Simulation summary

With DFT (r2SCAN), we obtain for dilute-limit Sn incorporation in C15 TiCo2 (space group Fd-3m, no. 227) (remark: it replaces Ti; with a chemical potential of -0.82 eV for the replaced atom) a solution enthalpy referenced to the pure solute element of -0.30 eV.

Calculations on a dilute Sn solute in LaIrIn2 (space group Cmcm) with DFT (r2SCAN) (remark: it replaces In; with a chemical potential of -0.48 eV for the replaced atom) yield a solution enthalpy referenced to the pure solute element of -0.45 eV.

With DFT (r2SCAN), we obtain for dilute-limit Co incorporation in Cu2Sb-type manganese aluminum germanide (remark: it replaces Mn; with a chemical potential of -0.49 eV for the replaced atom) a solution enthalpy referenced to the pure solute element of -0.20 eV.

Calculations on a dilute As solute in La3In4Ge (space group I4/mcm) with DFT (r2SCAN) (remark: it replaces Ge; with a chemical potential of -0.89 eV for the replaced atom) yield a solution enthalpy referenced to the pure solute element of -2.44 eV.

Calculations on a dilute Al solute in C54 TiGe2 (space group Fddd) with DFT (r2SCAN) (remark: it replaces Ge; with a chemical potential of 0.0 eV for the replaced atom) yield a solution enthalpy referenced to the pure solute element of -0.10 eV.

Calculations on dilute B_Ge in Cr5Ge3 (space group I4/mcm, no. 140) with DFT (r2SCAN) (remark: with a chemical potential of -0.03 eV for the replaced atom) yield a solution enthalpy referenced to the pure solute element of 0.40 eV.

With DFT (r2SCAN), we obtain for a dilute Pt solute in Ti9Se2 (space group Pbam) (remark: it replaces Ti; with a chemical potential of 0.0 eV for the replaced atom) a solution enthalpy referenced to the pure solute element of -2.01 eV.

With DFT (r2SCAN), we obtain for dilute-limit Sn incorporation in Yb5Pb3 (space group P6_3/mcm, no. 193) (remark: it replaces Pb; with a chemical potential of -0.84 eV for the replaced atom) a solution enthalpy referenced to the pure solute element of -1.07 eV.

With DFT (r2SCAN), we obtain for dilute Ba_Ti in Ti3O (space group P-31c, no. 163) (remark: with a chemical potential of -0.14 eV for the replaced atom) a solution enthalpy referenced to the pure solute element of 4.97 eV.

With r2SCAN+rVV10, we obtain for dilute-limit Mn incorporation in La3HfBi5 (space group P6_3/mcm, no. 193) (remark: it replaces Hf; with a chemical potential of -0.98 eV for the replaced atom) a solution enthalpy referenced to the pure solute element of 0.25 eV.

Calculations on dilute-limit Ta incorporation in C49 titanium disilicide with DFT (r2SCAN) (remark: it replaces Ti; with a chemical potential of -1.64 eV for the replaced atom) yield a solution enthalpy referenced to the pure solute element of -0.94 eV.

Calculations on dilute-limit As incorporation in A15 niobium-germanium with DFT (r2SCAN) (remark: it replaces Ge; with a chemical potential of -1.53 eV for the replaced atom) yield a solution enthalpy referenced to the pure solute element of -1.92 eV.

With DFT (r2SCAN), we obtain for dilute-limit S incorporation in TiFe6Ge6 (space group P6/mmm, no. 191) (remark: it replaces Ge; with a chemical potential of 0.0 eV for the replaced atom) a solution enthalpy referenced to the pure solute element of -0.06 eV.

Calculations on a dilute Pt solute in Ti5Si3 (space group P63/mcm) with DFT (r2SCAN) (remark: it replaces Si; with a chemical potential of -2.13 eV for the replaced atom) yield a solution enthalpy referenced to the pure solute element of -1.67 eV.

With DFT (r2SCAN), we obtain for dilute-limit Si incorporation in Ta2Ge (space group Pnma, no. 62) (remark: it replaces Ge; with a chemical potential of -0.87 eV for the replaced atom) a solution enthalpy referenced to the pure solute element of -1.47 eV.

Calculations on dilute-limit As incorporation in α-dicobalt silicide with DFT (r2SCAN) (remark: it replaces Si; with a chemical potential of -0.96 eV for the replaced atom) yield a solution enthalpy referenced to the pure solute element of 0.14 eV.

With DFT (r2SCAN), we obtain for dilute-limit In incorporation in tantalum nitride (space group P-62m, no. 189) (remark: it replaces Ta; with a chemical potential of -1.69 eV for the replaced atom) a solution enthalpy referenced to the pure solute element of 2.64 eV.

With DFT (r2SCAN), we obtain for dilute-limit P incorporation in CaAg2Ge2 (space group I4/mmm, no. 139) (remark: it replaces Ge; with a chemical potential of -0.09 eV for the replaced atom) a solution enthalpy referenced to the pure solute element of -0.60 eV.

With DFT (r2SCAN), we obtain for dilute-limit Si incorporation in L10 NiCu (remark: it replaces Cu; with a chemical potential of 0.0 eV for the replaced atom) a solution enthalpy referenced to the pure solute element of -1.81 eV.

Calculations on dilute-limit Ge incorporation in Co2FeAl (space group Fm-3m, no. 225) with DFT (r2SCAN) (remark: it replaces Al; with a chemical potential of -1.12 eV for the replaced atom) yield a solution enthalpy referenced to the pure solute element of -0.64 eV.

Calculations on a dilute Ga solute in LaIrSi (space group P213) with DFT (r2SCAN) (remark: it replaces Si; with a chemical potential of -1.7 eV for the replaced atom) yield a solution enthalpy referenced to the pure solute element of -0.71 eV.

With DFT (r2SCAN), we obtain for dilute-limit Au incorporation in rock-salt niobium nitride (remark: it replaces N; with a chemical potential of -1.78 eV for the replaced atom) a solution enthalpy referenced to the pure solute element of 4.31 eV.

Calculations on dilute B_Si in tetragonal diplatinum silicide with DFT (r2SCAN) (remark: with a chemical potential of -1.88 eV for the replaced atom) yield a solution enthalpy referenced to the pure solute element of 0.01 eV.

With DFT (r2SCAN), we obtain for a dilute Al solute in ZrCoGa (space group P-62m) (remark: it replaces Ga; with a chemical potential of -0.96 eV for the replaced atom) a solution enthalpy referenced to the pure solute element of -0.91 eV.

Calculations on dilute-limit Cu incorporation in Yb3Pd (space group Pnma, no. 62) with DFT (r2SCAN) (remark: it replaces Pd; with a chemical potential of -2.06 eV for the replaced atom) yield a solution enthalpy referenced to the pure solute element of -0.48 eV.

With DFT (r2SCAN), we obtain for a dilute S solute in Pt (space group Fm-3m) (remark: it replaces Pt) a solution enthalpy referenced to the pure solute element of 1.70 eV, a dissolution energy at saturation of 2.79 eV, a volume change of the host lattice of 0.0 Å³ per solute atom and a strongest solute–vacancy binding energy among neighboring sites of 1.31 eV.

With DFT (r2SCAN), we obtain for dilute-limit Ni incorporation in YbPdIn2 (space group Cmcm, no. 63) (remark: it replaces Pd; with a chemical potential of -1.17 eV for the replaced atom) a solution enthalpy referenced to the pure solute element of -0.14 eV.

Calculations on dilute-limit Ni incorporation in isoferroplatinum (FePt3) with DFT (r2SCAN) (remark: it replaces Pt; with a chemical potential of -0.27 eV for the replaced atom) yield a solution enthalpy referenced to the pure solute element of -0.14 eV.

With DFT (r2SCAN), we obtain for dilute B_Si in ScMnSi2 (space group Pbam, no. 55) (remark: with a chemical potential of -0.14 eV for the replaced atom) a solution enthalpy referenced to the pure solute element of 0.96 eV.

Calculations on dilute-limit Al incorporation in V8C7 (space group P4_332, no. 212) with DFT (r2SCAN) (remark: it replaces V; with a chemical potential of -1.21 eV for the replaced atom) yield a solution enthalpy referenced to the pure solute element of 0.68 eV.

With DFT (r2SCAN), we obtain for dilute O_N in Ta4C3N (space group Pm-3m, no. 221) (remark: with a chemical potential of -1.7 eV for the replaced atom) a solution enthalpy referenced to the pure solute element of -2.81 eV.

With DFT (r2SCAN), we obtain for dilute-limit Sc incorporation in Mn3SnN antiperovskite (remark: it replaces Mn; with a chemical potential of -0.13 eV for the replaced atom) a solution enthalpy referenced to the pure solute element of -1.60 eV.